Q: What does LAK on r²SCAN geometries give for an H atom (neighbours Ga at 1.60 Å (which has 3 O), Zn at 2.05 Å (4 O); nearest O at 2.78 and 2.83 Å) at interstitial H (charge -1; as H on metal; nearest metals Ga at 1.6 Å, Zn at 2.1 Å, Ga at 3.2 Å, Zn at 3.4 Å and In at 3.7 Å) in low-density amorphous InGaZnO4 (4.75 g/cm³) (remark: such values missed their lab check, which had only other elements; a learned potential made the glass; usually not the lowest form at this charge)?
A: The nuclear quadrupole coupling constant C_Q of ²H is 0.068 MHz and the quadrupolar asymmetry parameter ηQ is 0.22.